Relaxed structures from a DFT study of the reaction Si2Cl6* → SiCl2SiCl3* + Cl* on Si-terminated tetragonal MoSi2(112) precovered with 4.8 Br per nm²

They can include metastable forms and reference structures, such as a clean host or a free molecule. Learned potentials proposed many of the starting structures, and made any amorphous part.

A slab (Br6Mo24Si60), relaxed in rev-vdW-DF2 with the first 48 atoms held:
90
Lattice="12.8556 0 0 -3.222 9.6417 0 0 0 30" pbc="T T F"
Si 3.178 3.18 6
Si 9.606 3.18 6
Si -0.039 6.394 6
Si 6.389 6.394 6
Si 3.172 9.608 6
Si 9.6 9.608 6
Si 5.609 2.397 6.673
Si 12.036 2.397 6.673
Si 2.392 5.611 6.673
Si 8.82 5.611 6.673
Si -0.825 8.825 6.673
Si 5.603 8.825 6.673
Mo 1.581 1.583 7.321
Mo 8.009 1.583 7.321
Mo 4.793 4.797 7.321
Mo 11.22 4.797 7.321
Mo 1.576 8.011 7.321
Mo 8.004 8.011 7.321
Si 3.982 0.769 7.968
Si 10.41 0.769 7.968
Si 0.765 3.983 7.968
Si 7.193 3.983 7.968
Si 3.977 7.197 7.968
Si 10.404 7.197 7.968
Si 3.196 3.199 8.641
Si 9.624 3.199 8.641
Si -0.02 6.413 8.641
Si 6.407 6.413 8.641
Si 3.191 9.627 8.641
Si 9.619 9.627 8.641
Mo 5.597 2.385 9.289
Mo 12.024 2.385 9.289
Mo 2.38 5.599 9.289
Mo 8.808 5.599 9.289
Mo -0.836 8.813 9.289
Mo 5.591 8.813 9.289
Si 1.57 1.571 9.937
Si 7.997 1.571 9.937
Si 4.781 4.785 9.937
Si 11.209 4.785 9.937
Si 1.564 7.999 9.937
Si 7.992 7.999 9.937
Si 4 0.787 10.609
Si 10.428 0.787 10.609
Si 0.784 4.001 10.609
Si 7.212 4.001 10.609
Si 3.995 7.215 10.609
Si 10.423 7.215 10.609
Mo -0.02 6.413 11.242
Mo 6.4 6.407 11.232
Mo 3.183 9.622 11.246
Mo 3.206 3.192 11.261
Mo 9.626 3.179 11.254
Mo 9.602 9.623 11.265
Si -0.805 8.836 11.846
Si 5.62 2.401 11.874
Si 12.029 2.395 11.863
Si 2.4 5.606 11.864
Si 8.786 5.622 11.881
Si 5.549 8.867 11.855
Si 4.829 4.814 12.644
Si 8.11 7.96 12.644
Si 11.231 4.785 12.744
Si 1.593 7.992 12.723
Si 1.6 1.585 12.769
Si 7.996 1.56 12.767
Mo 0.793 4.006 13.108
Mo -2.383 7.224 13.147
Mo 4.027 0.803 13.163
Mo 10.462 0.824 13.231
Mo 7.239 4.005 13.157
Mo 3.995 7.197 13.151
Si 9.642 3.146 13.809
Si 0 6.335 13.831
Si -3.201 9.577 13.849
Si 3.209 3.185 13.855
Si 3.193 9.51 13.87
Si 6.183 8.162 14.049
Si -0.659 8.768 14.3
Si 5.897 2.221 14.48
Si -0.522 2.32 14.454
Si 9.156 5.441 14.461
Si 2.439 5.596 14.477
Si 6.106 5.853 14.485
Br 9.746 0.067 15.795
Br 5.943 2.046 16.741
Br -0.522 2.397 16.715
Br 9.4 5.477 16.709
Br 2.072 5.68 16.718
Br 5.7 5.802 16.709
